Computed values

LDA run on AuGaTe3 (space group P-1, #2), (010) surface, 12.8 Å film (remark: doubtful: it includes the strain energy of another functional's geometry) finished: surface energy = 0.33 J/m2
r2SCAN+D3(BJ) run on HfZr3Se6Te2 (space group P3m1), Br substituting for Se (site 2 of 6), 1 in 18 finished: density of states within about 0.4 eV of the Fermi level = 0.246 states/eV per atom